First-principles data

Compound  Symmetry  Case  Theory  Remark  Result
Cu interface diffusion at the Rh(111) ∥ α-Al$_2$O$_3$(0001) CSL interface (Al-terminated)  -  surface cell ratio 3:1, misorientation 30°, ε1 = -2.2% and ε2 = -2.2% in Al$_2$O$_3$  DFT (r2SCAN)  this method missed its lab check; an idealized interface; the cell's two interfaces act on each other across the thin layer  diffusion activation energy along [-101], including any defect formation 2.44 eV; diffusion activation energy along [1-21], including any defect formation 2.44 eV; activation energy difference relative to bulk diffusion, along the easiest direction -1.00 eV; lowest grain-boundary diffusion activation energy relative to bulk, including the segregation energy -1.24 eV
InAl$_3$As$_4$  P-43m, #215  Re$_{Al}$, ordered alloy  DD-RSH-CAM  -  nearest-neighbor Re-As distance (charge state +2) 2.41 Å; magnitude of the Re displacement from its lattice site for defect charge +2 0.02 Å; nearest-neighbor Re-As distance (charge state +1) 2.41 Å; magnitude of the Re displacement from its lattice site for defect charge +1 0.01 Å; nearest-neighbor Re-As distance (charge state 0) 2.41 Å; magnitude of the Re displacement from its lattice site for defect charge 0 0.01 Å
reaction Ta((CH3)3CN)(N(CH3)2)2(NH)* + H* → Ta((CH3)3CN)(N(CH3)2)(NH)* + HN(CH3)2* on N-terminated ε-TaN(10-11)  -  -  rev-vdW-DF2  -  Ta–N distance in the transition state, breaking bond 3.29 Å; transition-state N–H distance for the bond being formed 1.38 Å; magnitude of the imaginary vibrational wavenumber at the saddle point, slab kept rigid 1154 cm^-1; net atomic Bader charges summed over the adsorbate in the transition state -0.86 e; zero-point energy correction to the forward activation energy -0.06 eV
an extra La atom in hydrogenated amorphous silicon carbonitride (SiCN:H) with 39% H  -  charge +1, mean over cells  DFT (r2SCAN)  the glass is a bond-switching model  elastic strain energy of the glass network at the migration transition state 6.08 eV
AbbA CaB-stacked SnSSe/GaSe heterobilayer with SnSSe on top, ordered S-Sn-Se from the bottom  -  site order bottom to top, uppercase = anion, coherently strained layers  rev-vdW-DF2  not checked against measurements; sensitive to the choice of valence shells  total-energy difference E$_{tot}$ − E$_{tot}$(AbbA BcA) 9.33 meV per unit cell; interlayer spacing d (between the facing atomic planes) 3.056 Å
amorphous Ga$_2$O$_3$ (a-Ga$_2$O$_3$)  -  O atom (bonded to 3 Ga; 3.99 Å from the defect) at an O vacancy (charge 0; the missing O was bonded to 3 Ga; nearest metals Ga at 1.4 Å, Ga at 1.7 Å, Ga at 2.3 Å, Ga at 3.0 Å and Ga at 3.6 Å)  DFT (r2SCAN)  such values missed their lab check; a learned potential made the glass  ¹⁷O quadrupole coupling constant (C_Q) 3.85 MHz; electric field gradient asymmetry parameter 0.55
protonolysis reaction SnCl$_4$(g) + CH$_3$SH(g) → Sn(CH$_3$S)Cl$_3$(g) + HCl(g)  -  -  transition-state theory with Eckart tunneling on CCSD(T)//ωB97X-D3(BJ)  the same calculation in ωB97M-V missed its lab check on rates; its basis overbinds saddles with such heavy atoms, so the barrier is probably too low  log10 k$_{HPL}$ at 100 °C (k in cm³/molecule/s) -22.1; log10 k$_{HPL}$ at 200 °C (k in cm³/molecule/s) -20.4; log10 k$_{HPL}$ at 300 °C (k in cm³/molecule/s) -19.2; log10 k$_{HPL}$ at 400 °C (k in cm³/molecule/s) -18.4
Ta on Mo's site in free-standing monolayer MoS2 (2H) under 2% biaxial compression  -  -  hybrid DFT (HSE06)  the spin is unsure; such sites, shapes and spins missed their lab check  total magnetic moment (spin only) in charge state +1 2 μ_B
baddeleyite (zirconium dioxide)  -  Re$_{Zr}$, charge +3, atom: Zr with 7 O at 2.04 to 2.31 Å, 4.0 Å from the defect  r2SCAN ΔSCF  such values missed their lab check, which had only other elements  Zr 3d BE shift vs. pristine crystal 0.68 eV; initial-state Zr 3d binding-energy shift with respect to the pristine crystal 0.69 eV; final-state contribution to the Zr 3d core-level shift relative to the perfect crystal -0.01 eV
amorphous In-Ga-Zn oxide (In:Ga:Zn = 1:1:4)  -  O atom (bonded to 2 In and 2 Zn; 3.03 Å from the defect) at interstitial H (charge -1; as a hydroxyl; nearest metals Zn at 2.4 Å, Ga at 2.6 Å, Zn at 2.6 Å, Ga at 2.7 Å and Zn at 2.8 Å)  LAK on r2SCAN geometries  such values missed their lab check; a learned potential made the glass; the structure isn't a minimum in HSE06; it may ionize in a larger cell; metals trap two of the electrons, and in HSE06 such forms are almost never as stable as charge +1; includes a lasting rearrangement of the glass  ¹⁷O quadrupole coupling constant (C_Q) -2.18 MHz
CrF$_3$(s)  R-3c  etch reaction CrF3(s) + 2 Hhfac(g) → CrF(hfac)2(g) + 2 HF(g)  ωB97M-V//r2SCAN+rVV10  only r2SCAN+rVV10 has a lab check's verdict  net reaction energy per atom removed 2.11 eV
amorphous In-Ga-O with In:Ga = 2:1  -  O atom (bonded to 2 In and 2 Ga; to 2 In and 1 Ga without the defect; 2.57 Å from the defect) at an O vacancy holding one H (charge -1; as H on metal; the missing O was bonded to 2 In and 2 Ga; nearest metals In at 1.6 Å, In at 2.0 Å, Ga at 2.2 Å, Ga at 3.0 Å and Ga at 3.3 Å)  LAK on r2SCAN geometries  such values missed their lab check; a learned potential made the glass; it may ionize in a larger cell; metals trap two of the electrons, and in HSE06 such forms are almost never as stable as charge +1; includes a lasting rearrangement of the glass  ¹⁷O quadrupole coupling constant (C_Q) 2.58 MHz
gaseous TiCl3(OAc)  -  name: (acetato)trichlorotitanium  binary-encounter-Bethe (BEB) theory on G0W0 levels//ωB97X-D3(BJ)  not checked against measurements  Maxwellian EII rate coefficient at kT_e = 2 eV 3e-16 m³/s; Maxwellian EII rate coefficient at kT_e = 3 eV 3.1e-15 m³/s; Maxwellian EII rate coefficient at kT_e = 5 eV 2.4e-14 m³/s; Maxwellian EII rate coefficient at kT_e = 10 eV 1.3e-13 m³/s
gas-phase ion-pair formation e⁻ + CoCp(CO)(NCMe) → CoCp(NCMe)⁻ + CO⁺ + e⁻  -  NCMe: acetonitrile  ωB97M-V//ωB97X-D3(BJ)  not checked against measurements; the double hybrid and the other functionals disagree; a ground state's spin is unsure  thermodynamic threshold energy at 0 K 14.14 eV
O$_2$ adsorbed on (2×2)-reconstructed GaAs(100) ending in As-S pairs  -  intact molecule, surface coverage 0.78 nm^-2  r2SCAN+rVV10  at best metastable, as a reacted form is lower in r2SCAN+rVV10; a bond of the surface opens  closest bonding distance of adsorbate O to surface Ga 1.85 Å; closest bonding distance of adsorbate O to surface As 1.78 Å; largest adsorption-induced change in O-O bond length 0.268 Å
diffusion of Pd along the Ir(111)–α-quartz SiO$_2$(0001) coincidence boundary, SiO$_2$ being O-terminated  -  surface cell ratio 13:4, misorientation 13.9°, ε1 = -0.4% and ε2 = -0.4% in SiO$_2$  RPBE  the same calculation in r2SCAN missed its lab check; an idealized interface  diffusion activation energy along [-101], including any defect formation 2.39 eV; diffusion activation energy along [1-21], including any defect formation 2.39 eV; activation energy difference relative to bulk diffusion, along the easiest direction -1.53 eV; lowest grain-boundary diffusion activation energy relative to bulk, including the segregation energy -2.49 eV
F/a-HfO$_2$ at 6.7 F atoms nm⁻²  -  N atom (bonded to 2 C and Hf) of intact adsorbed HfCp(NMe2)3, θ = 0.84 nm⁻²  PBEsol ΔSCF on r2SCAN+rVV10 geometries  not checked against measurements; one small patch, and a learned potential made the glass; the surface is metastable, as it has a lower form  core-level shift of N 1s, referenced to N bonded to 2 C and Hf in isolated HfCp(NMe2)3, mean of 3 such atoms 0.75 eV
near-interface H-decorated Al_Si defect in the polar-face SiO$_2$/4H-SiC stack  -  5.9 Å from the SiO$_2$/4H-SiC(0001) Si-face interface (interface 1), on the 4H-SiC side  DFT (r2SCAN)  one site in one model; not checked against measurements  dissociation energy for release of a free H atom, defect charge q = 0 in both initial and final states 2.09 eV; energy gained on binding a free H atom with the Fermi level at the top of the 4H-SiC valence band 2.09 eV; energy released on binding a free H atom with the Fermi level in the middle of the 4H-SiC band gap 1.07 eV; H binding energy E$_b$ (free-atom reference, positive if bound, E$_F$ at the 4H-SiC CBM) -0.23 eV
tungsten (W)  Im-3m, #229  Zn randomly substituted for W, 6.0 defects per 100 lattice sites  DFT-PBEsol  -  crystal density 19.0 g/cm3; volumetric strain with respect to the ideal crystal with an equal number of sites (error bar of at least 0.5 percentage points) -0.7 %
α-cristobalite SiO$_2$(101) with a single-silanol density of 4.9 nm⁻²  -  reaction O-TiBr3* + H2O → O-TiBr2(OH)* + HBr (co-reactant's ligand exchange; following O-H* + TiBr4 → O-TiBr3* + HBr; the grafted Ti is bonded to one O of the surface), computational cell spanning 1.63 nm^2  RPBE//r2SCAN+rVV10  r2SCAN+rVV10 missed its lab check on barriers  barrier height ΔE‡ referenced to the adsorbed reactant state 0.80 eV; transition-state energy relative to the separated reactants 0.50 eV; activation barrier for the reverse reaction, starting from the adsorbed products 0.37 eV; overall energy barrier including desorption (largest rise from any state to a subsequent one) 0.80 eV
clean (111) surface of germanium in its 2×2 adatom reconstruction  -  reaction SbH3(g) → SbH2* + H* (dissociative adsorption; SbH2 goes to the Ge adatom and H to the Ge rest atom) at an adatom and the nearest rest atom (bare Ge and bare Ge), 1.66 nm² simulation cell  HSE06-D3(BJ)//r2SCAN+rVV10  not checked against measurements  pre-reaction adsorption energy, negative when bound -0.50 eV; product energy referenced to the separated reactants -1.48 eV
bare Ta(110) surface  -  ordered monolayer of the thiol C11H24S (R-SH → RS* + ½ H2, R = undecyl)  rev-vdW-DF2  this kind of calculation missed its lab check  molecular areal density of lowest energy per molecule (candidates 3.72, 4.35 and 5.21) 3.72 molecules/nm²
vacant In site with 2 hydrogen atoms introduced, located close to where amorphous Al$_2$O$_3$ meets the (001) face of bixbyite In$_2$O$_3$  -  in bixbyite In$_2$O$_3$, 3.7 Å from interface 1  DFT (r2SCAN)  one site in one model; the same calculation in HSE06 missed its lab check  position of the +2/-1 defect level above the bixbyite In$_2$O$_3$ valence band maximum 0.18 eV
the first intermediate in the aqueous cleavage of the Si-O bond of Si(CF3)(OH)2-OSiH3 (a cluster model of a low-k film or a silane's monolayer) by HF2⁻  -  3 further explicit waters, etchant at 1 mol/L, associative path; at this point: adduct  B3LYP-D4/C-PCM  -  silicon–oxygen separation along the bond to the leaving group 1.662 Å; length of the new Si-F bond 1.750 Å; angle θ between the newly formed bond and the bond to the leaving group (LG) 91 degrees
heavily Mg-doped GaAlAs$_2$ (P-4m2) with 3.12% substitution on the Al sublattice (3.4×10²⁰ cm⁻³)  -  periodically doped ordered alloy, neutral impurities, r2SCAN cell parameters from before doping  DFT (r2SCAN)  not checked against measurements  average linear lattice expansion if the cell were free to relax 0.080 %; relative c-axis expansion expected on cell optimization 0.110 %; lattice strain perpendicular to the c axis upon cell relaxation 0.065 %; fractional lattice constant change divided by dopant number density 2.33 Å³; calculated bandgap shift caused solely by the dopants' lattice strain -0.008 eV
SiH$_3$N(CH$_3$)$_2$* dissociation to N(CH$_3$)$_2$* and SiH$_3$* on the Si-terminated NiSi$_2$(111) surface at a precoverage of 8.7 Cl nm⁻²  -  periodic surface cell of 1.15 square nanometres  optB88-vdW//rev-vdW-DF2  the same calculation in rev-vdW-DF2 missed its lab check on clean surfaces' barriers; the surface itself rearranges; it binds differently on the clean surface; the clean surface's value is doubtful  transition-state energy relative to that on the clean surface, both referenced to the gas phase 3.08 eV
rearranged form of bare C54-TiSi$_2$(001), after adsorbing 7.7 I per nm²  -  in-plane supercell area: 1.57 nm2  r2SCAN+rVV10  a rebuilt layer, which a real surface needn't reach; from a provisional projection  avg. ICOHP of intact Ti–Si/Ti–Ti back bonds, before modification, surface Ti binding 1 added I -1.88 eV; ICOHP averaged over the intact back bonds from surface Ti carrying 1 added I to its Si and Ti neighbors, after modification -1.58 eV
WCl$_5$ adsorbate on a clean bixbyite In$_2$O$_3$(111) slab  -  intact molecule, surface coverage 0.56 nm^-2  r2SCAN+rVV10  not checked against measurements; the gap nearly closes, so it's sensitive to the cell and method; at best metastable, as a reacted form is lower in r2SCAN+rVV10  adsorption energy (negative if bound) -3.23 eV
O monovacancy near the interface of Al$_2$O$_3$-capped, In-terminated InP(001)  -  0.1 Å into the amorphous Al2O3 from interface 1, the upper cation-terminated (001) face of InP against Al2O3, at a site bonded to 1 Al + 2 In  DFT (r2SCAN)  one site in one model; shallow levels aren't counted; includes a wider rearrangement of the stack; a lower structure may be missing  stable defect charge at E$_F$ − E$_V$ = 0, with E$_V$ that of InP 2 e; lowest-energy charge state with the Fermi level at the InP CBM 0.00 e
aqueous conversion of [Pb(C2H3O2)2(H2O)] (roughly square pyramidal, singlet, ligand bound by 4 carboxyl O) to [Pb(C2H3O2)2(H2O)2] (pentagonal pyramidal, singlet, ligand bound by 4 carboxyl O)  -  balanced by liquid water; ligand, in any protonation state: acetate  r2SCAN-D4/SMD//B3LYP-D4 with no outer waters  not checked against measurements  ΔG° at 25 °C 11.1 kJ mol⁻¹
gaseous MoH(CO)5  -  name: pentacarbonylhydridomolybdenum  binary-encounter-Bethe (BEB) theory on G0W0 levels//ωB97X-D3(BJ)  not checked against measurements  Maxwellian EII rate coefficient at kT_e = 2 eV 8.1e-16 m³/s; Maxwellian EII rate coefficient at kT_e = 3 eV 5e-15 m³/s; Maxwellian EII rate coefficient at kT_e = 5 eV 2.8e-14 m³/s; Maxwellian EII rate coefficient at kT_e = 10 eV 1.4e-13 m³/s
carbon (C)  Fd-3m, #227  (Al$_{C}$ + C$_{i}$) complex, charge -2, spin 1/2, about Cs symmetry, nucleus: C with 3 C at 1.40 to 1.43 Å and 1 Al at 1.80 Å, 1.4 Å from the atom with the most spin  DD-PBE0 on HSE06 geometries  -  A$_{iso}$(¹³C) -24.7 MHz; ¹³C anisotropic hyperfine parameter b (A∥ = a + 2b) -1.54 MHz; atomic spin population (Voronoi partitioning) 0.000 electrons